* RbCaSbI6 in P312, No. 149: DFT-HSE06 volume 50 Å³/atom
* WMo2S2Se4 in Cm: PET-OMat-S+D3(BJ) (machine-learned potential) energy of formation -0.8 eV/atom